Calculated properties

At the r2SCAN level, Hf6PtSb2 (space group P-62m) shows a mean Bader basin volume (Hf) of 17.4 Å³, a mean Bader basin volume (Pt) of 26.9 Å³ and a mean Bader basin volume (Sb) of 29.5 Å³.
According to r2SCAN, monoclinic Mo2S3 (space group P2_1/m) has a magnetisation of 0.024 T and a spin polarisation at Fermi level of 33 %.
According to r²SCAN shifted to the HSE06 gap, tetragonal NaYW2O8 (space group I-4) has an onset of direct absorption at 1 per μm of 5.49 eV, a calculated onset above band gap of 0.07 eV, an onset of direct absorption at 10 per μm of 5.86 eV, a direct absorption at 589 nm of 0.00 per μm and an efficiency of an ideal solar cell 0.5 μm thick by direct absorption of 0.0 %.
At the r2SCAN level, hexagonal BaCu2Au3 (space group P6/mmm) shows a mean interband ε2 from 800 to 2500 nm of 35.
At the r2SCAN level, Ti5VC3 (space group C2/m) shows an absorption of a small sphere in water (400 to 700 nm) of 14 μm²/μm³ and an absorption of a small sphere in water (700 to 1350 nm) of 6.3 μm²/μm³.
At the r²SCAN + SOC level, hexagonal Rb2CdZnP2 (space group P-6m2) shows a valence spin splitting of 0.00 meV and a conduction spin splitting of 0.00 meV.
At the r2SCAN level, orthorhombic YFe2GaC (space group Cmcm) shows a largest spin moment within a sphere of 2.09 μB and a best other order less best altermagnet of -215 meV per magnetic atom.
At the r2SCAN level, monoclinic RbCoUN3 (space group P2_1/m) shows a sizes of spin moments (with spin-orbit coupling, Co) of 1.62 μB.